crystal & symmetry & case & theory & remark & result \\
\hline
amorphous mixed oxide of indium, gallium and zinc in the atomic proportions 1:1:4 & - & Ga atom (bonded to 4 O; 3.04 Å from the defect) at an O vacancy (charge 0; the missing O was bonded to 2 In and 2 Zn; nearest metals In at 1.5 Å, Zn at 1.8 Å, Zn at 2.2 Å, Ga at 3.0 Å and In at 3.1 Å) & HSE06 on r²SCAN geometries & such values missed their lab check; a learned potential made the glass & quadrupole coupling C_Q of ⁷¹Ga 16.2 MHz \\
amorphous Ga2O3 & - & O atom (bonded to 3 Ga at 1.83 to 2.01 Å) (the lower in coupling of 2 such), defect-free, quenched sample 8 & HSE06 on r²SCAN geometries & such values missed their lab check; a learned potential made the glass & quadrupole coupling C_Q of ¹⁷O 4.78 MHz \\
the reaction CHCHCCHCH* → CHCHCCHC* + H* on Ir(100) & - & - & harmonic transition-state theory on rev-vdW-DF2 & this method missed its lab check on barriers & log10 of the forward rate constant in s⁻¹ (200 °C) 1.8; log10 of the forward rate constant in s⁻¹ (300 °C) 3.8; log10 of the forward rate constant in s⁻¹ (400 °C) 5.3; log10 of the backward rate constant in s⁻¹ (300 °C, per site at unit coverages) 6.4 \\
perovskite SrZrO3 with 1 Y for Zr and 1 Nb for Zr in 8 formula units & - & lowest arrangement found, stress-free, space group P-1, pseudocubic axes a ≤ b ≤ c, single domain at 0 K and fixed strain & r²SCAN+rVV10 with PBEsol's Born charges and ε∞ & this method missed its lab check & lowest principal static permittivity 32.6; middle principal static permittivity 56.6; highest principal static permittivity 63.7 \\
wurtzite AlN & P6$_3$mc & Sc–Zr defect pair ($\mathrm{Sc_{Al}}$–$\mathrm{Zr_{Al}}$), charge -1, spin 1, about Cs symmetry, nucleus: N with 3 Al at 1.87 to 1.89 Å, 1 Sc at 2.13 Å and 1 Zr at 2.71 Å, 2.71 Å from the atom with the most spin & r²SCAN on HSE06 geometries & in a test radical the isotropic part was over 25% off the all-electron value & isotropic ¹⁴N hyperfine coupling a 0.82 MHz; axial ¹⁴N hyperfine coupling b (A∥ = a + 2b) 0.63 MHz \\
reaction NiCl* → Ni* + Cl* on Ni/Si-terminated NiSi(010) (axes b < a < c) & - & - & r²SCAN+rVV10//rev-vdW-DF2 & this method puts whole depositions too far uphill & reaction energy (each species adsorbed separately) -0.20 eV \\
amorphous In-Zn-O with In:Zn = 1:3 & - & O atom (bonded to 1 In and 3 Zn; 2.74 Å from the defect) at an O vacancy holding one H (charge -1; as H on metal; the missing O was bonded to 1 In and 3 Zn; nearest metals In at 1.7 Å, Zn at 1.9 Å, Zn at 2.0 Å, Zn at 2.2 Å and Zn at 3.1 Å) & DFT (r2SCAN) & such values missed their lab check; a learned potential made the glass; it may ionize in a larger cell; metals trap two of the electrons, and in HSE06 such forms are almost never as stable as charge +1 & quadrupole coupling C_Q of ¹⁷O -4.03 MHz; field-gradient asymmetry η 0.57 \\
gallium substituting for hafnium near the interface of amorphous HfO$_2$ on amorphous InGa$_3$Zn$_2$O$_8$ & - & within a-HfO$_2$, 6.1 Å beyond interface 1, first shell of 7 O & hybrid DFT (HSE06) & one site in one model; shallow levels aren't counted; includes a wider rearrangement of the stack; a charge that is stable in HSE06 wasn't tried in r2SCAN & stable charge with the Fermi level at the VBM of amorphous InGa3Zn2O8 2 e; stable charge with the Fermi level at the CBM of amorphous InGa3Zn2O8 -1 e \\